First-principles data

With PBEsol ΔSCF on r2SCAN+rVV10 geometries, we obtain for a C atom (in a molecule with no bond to the surface; bonded to 2 H, N and C; one of 2 alike) of intact adsorbed HNEt2 on α-cristobalite SiO2(101) surface with 4.9 single silanol groups per nm² (coverage = 0.61/nm2) (remark: its lab check passed, but had no case like this; at best metastable, as a reacted form is lower) a binding energy Eb of the carbon 1s level with respect to the vacuum level of the surface without adsorbates (calibrated to one measured line) of 291.42 eV. With transition-state theory on HSE06-D3(BJ)//r2SCAN+rVV10 with a CCSD(T) cluster correction, we obtain for the etch step (*Si)(*SiH)2Si• + SF4(g) → (*Si)(*SiH)2SiF + SF3(g) (the dangling bond taking F from SF4) on hydrogen-terminated silicon (110) with one Si-H bond per top-layer atom (simulation cell of 1.25 nm²) (remark: this method missed its lab check on barriers; semilocal DFT tends to lower or remove radicals' barriers) a log₁₀ of the barrier-crossing rate (s⁻¹ per free site) from the gas phase at 25 °C and 1 Torr of -5.3, a log₁₀ of the barrier-crossing rate (s⁻¹ per free site) from the gas phase at 250 °C and 1 Torr of -2.2, a log₁₀ of the barrier-crossing rate (s⁻¹ per free site) from the gas phase at 600 °C and 1 Torr of -0.4 and a log10(k/s⁻¹) for barrier crossing from the adsorbed state at 25 °C of 4.6. Calculations on carbon substituting for oxygen next to scandium substituting for hafnium in polar orthorhombic hafnium oxide in No. 29 (charge 0, spin 1/2, on the O site with 3 Hf at a mean 2.10 Å, about C1 symmetry, nucleus: O with 3 Hf at 2.04 to 2.12 Å, 2.65 Å from the atom with the most spin) with r2SCAN on HSE06 geometries (remark: this charge is never the stable one; the electron may be partly the host's own; in a test radical the isotropic part was over 25% off the all-electron value) yield a ¹⁷O hyperfine coupling (Axx + Ayy + Azz)/3 of -12.4 MHz and an anisotropic ¹⁷O hyperfine coupling constant b (A∥ = a + 2b) of -4.29 MHz. Calculations on a C atom (bonded to 3 H and N; one of 6 alike) of intact adsorbed ZrCp(NMe2)3 on hydroxylated (-111) face of monoclinic-phase ZrO2 bearing 4.5 bridging OH groups per square nanometer (coverage = 0.75/nm2) with PBEsol ΔSCF on r2SCAN+rVV10 geometries (remark: not checked against measurements; partly dissociated, with a bond stretched by over 18%; a bond of the surface opens) yield a C 1s core-level shift relative to C bonded to 3 H and N in gas-phase ZrCp(NMe2)3 of -1.17 eV. With B3LYP-D4/C-PCM with no outer waters, we obtain for La(C2H3O2)2(H2O)5⁺ (aq) (distorted capped square antiprismatic, singlet, ligand bound by 4 carboxyl O; ligand, in any protonation state: acetate) an O–H distance for the bond involving the most positive hydrogen atom of 0.970 Å, a zero point energy EZP of 567.8 kJ/mol and a number of atoms coordinated to La of 9. With rev-vdW-DF2, we obtain for solid Cr(C7H9O2)3 (C7H9O2 has SMILES CC(=O)C1=C([O-])CCC1) (molecular solid, P21/c, 4 f.u. per primitive cell, assumed isostructural with the aluminum analogue) a ⟨Cr–O⟩ of 1.966 Å, a shortest C···H contact between neighbouring molecules of 2.49 Å, a shortest O···H contact between neighbouring molecules of 2.28 Å and a shortest nonbonded H...H distance between molecules of 2.14 Å. Calculations on As on N's site next to Zn on Ga's site in wurtzite GaN in P63mc (charge 0, spin 1/2, about Cs symmetry, nucleus: N with 3 Ga at 1.92 to 1.93 Å and 1 Zn at 1.96 Å, 3.25 Å from the atom with the most spin, mean of 2 alike) with DFT-HSE06 yield a site-projected net spin of p character (PAW sphere) of 0.051 electrons. Calculations on an O atom (bonded to 1 In and 2 Ga at 1.87 to 2.20 Å) in amorphous InGaO_x (In/Ga = 3/1) (sample 5, generated by quenching, no defect introduced) with r2SCAN with semicore states (remark: such values missed their lab check; a learned potential made the glass) yield a nuclear quadrupole coupling constant C_Q of ¹⁷O of 3.82 MHz. Calculations on the conversion of adsorbed HCOOH to adsorbed COOH plus adsorbed hydrogen on Ru(0001) covered beforehand by 1.3 COD per nm² (1.59 nm² cell, cod: 1,5-cyclooctadiene) with harmonic transition-state theory on optB88-vdW//rev-vdW-DF2 (remark: the same calculation in rev-vdW-DF2 missed its lab check on clean surfaces' barriers) yield a log10(k1/s⁻¹), forward step, T = 200 °C of 9.1, a log10(k1/s⁻¹), forward step, T = 300 °C of 9.7, a log10(k1/s⁻¹), forward step, T = 400 °C of 10.1 and a log10 of the reverse reaction rate per site in s⁻¹ at unit coverages and 300 °C of 1.6. With DFT-HSE06, we obtain for a Si dangling bond (backed by two Si and one O) with As in place of the Si near the interface of SiO2 on Si0.75Ge0.25(001) strained to Si (d_int = 0.8 Å (in Si0.75Ge0.25, from interface #2)) (remark: one site in one model; shallow levels aren't counted) a stable charge state q for EF anywhere in the Si0.75Ge0.25 band gap of 0.00 e. Calculations on the reaction S(g) → S(surface) on initially bare Ag(111), after adsorbing 6.9 S per nm² (0.86 nm² cell) with r2SCAN+rVV10 (remark: this method missed its lab check; a rebuilt layer, which a real surface needn't reach) yield an integral reaction energy at this coverage, averaged from zero coverage of -3.77 eV. Calculations on the reaction 2 Ti(N(CH3)2)2Cl2(g) + 2 SiH4(g) → TiSi2(s) + TiCl4(g) + 4 CH3NCH2(g) + 6 H2(g) with rev-vdW-DF2 (remark: this method missed its lab check, putting depositions too far uphill) yield a ZPE-uncorrected reaction energy (electronic energies only) of 5.47 eV, a ΔrG at 200 °C, pi = 1 bar for every gas of 0.47 eV, a ΔrG at 300 °C, pi = 1 bar for every gas of -0.40 eV and a ΔrG at 400 °C, pi = 1 bar for every gas of -1.28 eV. Calculations on germanium substituting for silicon next to sulfur substituting for carbon in 4H-silicon carbide (on the C h site and the Si h site, net spin polarization 1 μB in the +1 charge state and 0 μB in the 0 charge state) with DD-r2SCAN (remark: the pair isn't bound at some charges) yield a mass-weighted atomic displacement between the relaxed +1 and 0 charge states of 1.16 amu^½ Å and a ΔR_max between charge states +1 and 0 of 0.17 Å. With r2SCAN on r2SCAN+rVV10 geometries, we obtain for one NO molecule in porous methylated silica glass (SiCOH) containing two CH3 groups per three Si (modeled by Si27C18O45H54) (at one supercell's bottleneck, with a closest O–H contact of 2.99 Å and its centre 3.03 Å from the nearest atom of the empty host) (remark: not checked against measurements; the glass is a bond-switching model; the search can miss sites where the gas takes an electron or reacts; a lower path may be missing; the top is approximate, as no saddle converged) a permeation energy barrier ΔE_perm (top of the easiest pathway through the glass, with the free gas as zero) of -0.03 eV and an activation energy for diffusion, from the most stable site to the top of the easiest path through the glass of 0.06 eV. Calculations on bulk GaP (F-43m) in which 3.12% of the gallium sites are occupied by beryllium (impurity density 7.7×10²⁰ cm⁻³) (periodic dopants in charge state q = 0, undoped lattice parameters from r2SCAN, w/o SOC) with LAK on r2SCAN geometries (remark: the same calculation in HSE06 missed its lab check) yield a computed Δ(EC − EV) of the pristine host with the same density p of jellium-compensated holes of 0.021 eV, an optical mass m_opt with the acceptors replaced by host atoms and jellium at the same hole count of 0.489 m₀ and an unscreened plasma energy Ep of the host crystal with the same hole density compensated by jellium instead of dopant ions of 1.48 eV. Calculations on a regular As-As bond with added NH near the interface of Al2O3 on As-terminated GaAs(001) (in the GaAs, 1.0 Å away from interface 1 with Al2O3, top (001) face, arsenic termination) with HISS (remark: one site in one model; shallow levels aren't counted; a lower structure may be missing; the passivant doesn't stay bonded at the defect; includes a wider rearrangement of the stack) yield a preferred charge state in the p-type limit (Fermi level at the GaAs VBM) of -1 e and a charge state with the lowest formation energy for EF at the CBM of GaAs of -2 e.